Calculations on Ca3Rh4Ge13 in Pm-3n with r2SCAN yield a Vzz(Ca) of 2.31 ×10²¹ V/m², a (Vxx − Vyy)/Vzz at the Ca site of 0.00, an absolute value of eQV_zz/h at the calcium nucleus of 2.28 MHz, a highest Ca NQR frequency of 0.488 MHz, a Vzz(Rh) of 4.31 ×10²¹ V/m² and a (Vxx − Vyy)/Vzz at the Rh site of 0.00.
With r2SCAN+rVV10, we obtain for C₂₀H₂₀AgF₆N₄P in I4̄ a Vzz(Ag) of 8.98 ×10²¹ V/m², a (Vxx − Vyy)/Vzz at the Ag site of 0.00, a Vzz(P) of -0.38 ×10²¹ V/m², a (Vxx − Vyy)/Vzz at the P site of 0.00, a Vzz(N) of -7.84 ×10²¹ V/m² and a (Vxx − Vyy)/Vzz at the N site of 0.30.
With r2SCAN+rVV10, we obtain for NaPb₂LaS₄ in I4/mmm a Vzz(Na) of 0.46 ×10²¹ V/m², a (Vxx − Vyy)/Vzz at the Na site of 0.00, an absolute value of eQV_zz/h at the sodium nucleus of 1.17 MHz, a highest Na NQR frequency of 0.583 MHz, a Vzz(Pb) of 1.45 ×10²¹ V/m² and a (Vxx − Vyy)/Vzz at the Pb site of 0.00.
With r2SCAN, we obtain for Sr₂Ag₃Ga in Pmm2 a Vzz(Ga) of 9.02 ×10²¹ V/m², a (Vxx − Vyy)/Vzz at the Ga site of 0.11, an absolute value of eQV_zz/h at the gallium nucleus of 37.3 MHz and a highest Ga NQR frequency of 18.7 MHz.
With r2SCAN, we obtain for AgGa₂Sn₂ in P4/mbm a Vzz(Ag) of 4.74 ×10²¹ V/m², a (Vxx − Vyy)/Vzz at the Ag site of 0.00, a Vzz(Ga) of -3.74 ×10²¹ V/m², a (Vxx − Vyy)/Vzz at the Ga site of 0.37, an absolute value of eQV_zz/h at the gallium nucleus of 15.5 MHz and a highest Ga NQR frequency of 7.91 MHz.
With r2SCAN, we obtain for PrNdCu2O2S2 in P4mm a Vzz(Cu) of 0.55 ×10²¹ V/m², a (Vxx − Vyy)/Vzz at the Cu site of 0.67, an absolute value of eQV_zz/h at the copper nucleus of 2.93 MHz, a highest Cu NQR frequency of 1.57 MHz, a Vzz(O) of 1.23 ×10²¹ V/m² and a (Vxx − Vyy)/Vzz at the O site of 0.15.
Calculations on KSr3Cu4Cl12 in R32 with r2SCAN+U+rVV10 yield a Vzz(K) of -0.10 ×10²¹ V/m², a (Vxx − Vyy)/Vzz at the K site of 0.00, an absolute value of eQV_zz/h at the potassium nucleus of 0.152 MHz, a highest K NQR frequency of 0.076 MHz, a Vzz(Sr) of 2.05 ×10²¹ V/m² and a (Vxx − Vyy)/Vzz at the Sr site of 0.93.
With r2SCAN, we obtain for VMo₂Mn₅B₂ in P4/mbm a Vzz(V) of -1.77 ×10²¹ V/m², a (Vxx − Vyy)/Vzz at the V site of 0.00, an absolute value of eQV_zz/h at the vanadium nucleus of 2.23 MHz, a highest V NQR frequency of 0.477 MHz, a Vzz(Mo) of -3.60 ×10²¹ V/m² and a (Vxx − Vyy)/Vzz at the Mo site of 0.85.
With r2SCAN, we obtain for MgW₂Rh₉ in P4/mmm a Vzz(Mg) of 0.54 ×10²¹ V/m², a (Vxx − Vyy)/Vzz at the Mg site of 0.00, an absolute value of eQV_zz/h at the magnesium nucleus of 2.61 MHz, a highest Mg NQR frequency of 0.783 MHz, a Vzz(W) of 0.47 ×10²¹ V/m² and a (Vxx − Vyy)/Vzz at the W site of 0.00.
With r2SCAN, we obtain for Ni2SnTe in P-6m2 a Vzz(Te) of 3.65 ×10²¹ V/m² and a (Vxx − Vyy)/Vzz at the Te site of 0.00.
Calculations on Ca₂Rh₅GaGe₂ in P4/mbm with r2SCAN yield a Vzz(Ca) of -2.57 ×10²¹ V/m², a (Vxx − Vyy)/Vzz at the Ca site of 0.80, an absolute value of eQV_zz/h at the calcium nucleus of 2.54 MHz, a highest Ca NQR frequency of 0.506 MHz, a Vzz(Ga) of 4.10 ×10²¹ V/m² and a (Vxx − Vyy)/Vzz at the Ga site of 0.00.
Calculations on Pt₄AgZn₅ in P4/mmm with r2SCAN yield a Vzz(Ag) of 4.02 ×10²¹ V/m² and a (Vxx − Vyy)/Vzz at the Ag site of 0.00.